Calculated properties

Formula, Symmetry, System, Theory, Calculated electronic band gap [eV]
trigonal RuCoNiSi6, P3m1, at 3 GPa, r²SCAN, 0.00
orthorhombic WOS, Cmmm, "+2% uniaxial strain along [100], other dimensions held", GGA-PBEsol, 0.00
Sr2HfPbO6, Fm-3m, at 1.5 GPa, optB88-vdW, 2.64
rhombohedral ordered Na0.5Li0.5Ta0.5Nb0.5Se3, R3, -, PBE0@PBE, 1.93
rhombohedral ordered Ge1.5Si1.5N4, R3, -, RPBE, 3.17
orthorhombic HfNbTi2O8, Pmmm, at 4 GPa, r²SCAN, 0.00
monoclinic ZrMo5N6, C2/m, +3% biaxial strain in the (010) plane, rev-vdW-DF2, 0.00
wurtzite GeC, P63mc, at 3 GPa, revPBE, 2.45
InAl2As3, P3m1, +0.8% uniaxial strain along [0001], GW (G0W0 from PBE), 1.26
orthorhombic Ba4Ti2PtO10, Cmce, -, HSE06, 3.71
Zn4S2SeTe, P3m1, -, HSE06, 1.31
ZrTa7Si8, Pmmm, -, r²SCAN, 0.00